| Crystal | Symmetry | Method | Result |
|---|---|---|---|
| Cs₂Rb₃TlI₆ | C2/m | r2SCAN+rVV10 | electrons per atom (filled shells, Tl 6p) 0.9; electrons per atom (filled shells, I 5p) 5.7; band centre from the valence band top (filled shells, I 5p) -0.75 eV |
| Fe₄Ti₂O₉ | P1 | r2SCAN+U | electrons per atom (filled shells, Fe 3d) 5.9; band centre from the valence band top (filled shells, Fe 3d) -5.34 eV; electrons per atom (filled shells, Ti 3d) 1.9; band centre from the valence band top (filled shells, Ti 3d) -5.06 eV; electrons per atom (filled shells, O 2p) 5.1; band centre from the valence band top (filled shells, O 2p) -4.47 eV |
| Sr₂Au₄In₂Al | I4/mmm | DFT (r2SCAN) | electrons per atom (filled shells, Au 5d) 9.7; band centre from the Fermi level (filled shells, Au 5d) -4.75 eV; electrons per atom (filled shells, In 5s) 1.4; band centre from the Fermi level (filled shells, In 5s) -5.41 eV; electrons per atom (filled shells, In 5p) 2.4; band centre from the Fermi level (filled shells, In 5p) -2.94 eV |
| C8H11N4NaO8 | P-1 | r2SCAN+rVV10 | electrons per atom (filled shells, C 2p) 2.1; band centre from the valence band top (filled shells, C 2p) -6.40 eV; electrons per atom (filled shells, O 2p) 4.8; band centre from the valence band top (filled shells, O 2p) -3.83 eV; electrons per atom (filled shells, N 2p) 3.7; band centre from the valence band top (filled shells, N 2p) -6.30 eV |
| Sr4MgZn | P4/mmm | DFT (r2SCAN) | electrons per atom (filled shells, Zn 3d) 10; band centre from the Fermi level (filled shells, Zn 3d) -7.10 eV |
| tetragonal BiOCl | P4/nmm | r2SCAN+rVV10 | electrons per atom (filled shells, Bi 6s) 1.8; band centre from the valence band top (filled shells, Bi 6s) -8.13 eV; electrons per atom (filled shells, Bi 6p) 1.3; band centre from the valence band top (filled shells, Bi 6p) -3.33 eV; electrons per atom (filled shells, O 2p) 5.0; band centre from the valence band top (filled shells, O 2p) -2.52 eV |
| BiCuPtSe₃ | P2₁2₁2₁ | DFT (r2SCAN) | electrons per atom (filled shells, Bi 6s) 1.9; band centre from the valence band top (filled shells, Bi 6s) -10.86 eV; electrons per atom (filled shells, Bi 6p) 2.5; electrons per atom (filled shells, Cu 3d) 9.7; band centre from the valence band top (filled shells, Cu 3d) -2.11 eV; electrons per atom (filled shells, Pt 5d) 8.8 |
| BiGa₂Al(BO₃)₄ | C2 | DFT (r2SCAN) | electrons per atom (filled shells, O 2p) 5.0; band centre from the valence band top (filled shells, O 2p) -3.41 eV |
| cubic double perovskite Sr2MgTeO6 | Fm-3m | DFT (r2SCAN) | electrons per atom (filled shells, Te 5s) 0.6; band centre from the valence band top (filled shells, Te 5s) -9.18 eV; electrons per atom (filled shells, Te 5p) 1.2; band centre from the valence band top (filled shells, Te 5p) -5.33 eV; electrons per atom (filled shells, O 2p) 5.2; band centre from the valence band top (filled shells, O 2p) -2.20 eV |
| Sn₄As₂P | I4̄2m | r2SCAN+rVV10 | electrons per atom (filled shells, As 4p) 3.5; band centre from the Fermi level (filled shells, As 4p) -3.24 eV; electrons per atom (filled shells, P 3p) 3.7; band centre from the Fermi level (filled shells, P 3p) -3.32 eV |
| Zr₂RuIr₃Si₄ | P4̄m2 | DFT (r2SCAN) | electrons per atom (filled shells, Zr 4d) 2.9; band centre from the Fermi level (filled shells, Zr 4d) -2.43 eV; electrons per atom (filled shells, Ru 4d) 7.6; band centre from the Fermi level (filled shells, Ru 4d) -2.69 eV; electrons per atom (filled shells, Ir 5d) 8.1; band centre from the Fermi level (filled shells, Ir 5d) -3.76 eV |
| Cu3B7O13Br | F-43c | r2SCAN+U | electrons per atom (filled shells, Br 4p) 5.7; band centre from the valence band top (filled shells, Br 4p) -0.68 eV |
| HgGe(PO₄)₂ | C2/m | DFT (r2SCAN) | electrons per atom (filled shells, P 3p) 1.1; band centre from the valence band top (filled shells, P 3p) -5.58 eV; electrons per atom (filled shells, O 2p) 5.1; band centre from the valence band top (filled shells, O 2p) -3.23 eV |
| Cs3NiH5 | P4/mbm | DFT (r2SCAN) | electrons per atom (filled shells, Cs 5p) 6.0; band centre from the valence band top (filled shells, Cs 5p) -9.18 eV; electrons per atom (filled shells, Ni 3d) 8.9; band centre from the valence band top (filled shells, Ni 3d) -0.70 eV; electrons per atom (filled shells, H 1s) 1.5; band centre from the valence band top (filled shells, H 1s) -2.68 eV |
| C₁₀H₈CaCuO₁₁ | C2/c | r2SCAN+rVV10 | electrons per atom (filled shells, O 2p) 4.8; band centre from the valence band top (filled shells, O 2p) -3.86 eV |
| Y₆BiP₂Te₃ | C2/m | r2SCAN+rVV10 | electrons per atom (filled shells, Y 4d) 2.1; electrons per atom (filled shells, Bi 6s) 1.6; band centre from the Fermi level (filled shells, Bi 6s) -11.37 eV; electrons per atom (filled shells, Bi 6p) 3.8; band centre from the Fermi level (filled shells, Bi 6p) -2.72 eV; electrons per atom (filled shells, P 3p) 4.0 |
| TlPbI₃ | Cmcm | r2SCAN+rVV10 | electrons per atom (filled shells, I 5p) 5.3; band centre from the valence band top (filled shells, I 5p) -1.45 eV |
| C₉H₂₄Al₂N₂ | P2/c | r2SCAN+rVV10 | electrons per atom (filled shells, N 2p) 3.2; band centre from the valence band top (filled shells, N 2p) -4.52 eV; electrons per atom (filled shells, H 1s) 0.8; band centre from the valence band top (filled shells, H 1s) -5.13 eV; electrons per atom (filled shells, Al 3p) 1.2; band centre from the valence band top (filled shells, Al 3p) -2.44 eV |
| Nb12Au3Al | Pmmm | DFT (r2SCAN) | electrons per atom (filled shells, Nb 4d) 4.3; band centre from the Fermi level (filled shells, Nb 4d) -2.00 eV; electrons per atom (filled shells, Au 5d) 9.4; band centre from the Fermi level (filled shells, Au 5d) -5.74 eV; electrons per atom (filled shells, Al 3p) 2.2; band centre from the Fermi level (filled shells, Al 3p) -2.69 eV |
| ThOs₂Ge₂ | I4/mmm | DFT (r2SCAN) | electrons per atom (filled shells, Ge 4s) 1.3; band centre from the Fermi level (filled shells, Ge 4s) -9.77 eV; electrons per atom (filled shells, Ge 4p) 2.8; band centre from the Fermi level (filled shells, Ge 4p) -4.07 eV |
| Au₂In₃Sn | R3m | DFT (r2SCAN) | electrons per atom (filled shells, Sn 5s) 1.5; band centre from the Fermi level (filled shells, Sn 5s) -7.17 eV; electrons per atom (filled shells, Sn 5p) 2.5; band centre from the Fermi level (filled shells, Sn 5p) -3.52 eV |
| Ti₆SnBi | Amm2 | DFT (r2SCAN) | electrons per atom (filled shells, Ti 3d) 3.0; band centre from the Fermi level (filled shells, Ti 3d) -1.32 eV; electrons per atom (filled shells, Sn 5s) 1.4; band centre from the Fermi level (filled shells, Sn 5s) -8.40 eV; electrons per atom (filled shells, Sn 5p) 3.3; band centre from the Fermi level (filled shells, Sn 5p) -3.15 eV |
| RbCuHgCl₄ | P2₁/m | r2SCAN+rVV10 | electrons per atom (filled shells, Rb 4p) 6.0; band centre from the valence band top (filled shells, Rb 4p) -9.75 eV; electrons per atom (filled shells, Cu 3d) 9.6; band centre from the valence band top (filled shells, Cu 3d) -1.17 eV; electrons per atom (filled shells, Hg 5d) 10; band centre from the valence band top (filled shells, Hg 5d) -6.17 eV |
| Co₃CuAl₄ | P4/mmm | DFT (r2SCAN) | electrons per atom (filled shells, Co 3d) 8.1; band centre from the Fermi level (filled shells, Co 3d) -1.99 eV; electrons per atom (filled shells, Cu 3d) 9.7; band centre from the Fermi level (filled shells, Cu 3d) -4.12 eV; electrons per atom (filled shells, Al 3p) 2.4; band centre from the Fermi level (filled shells, Al 3p) -4.44 eV |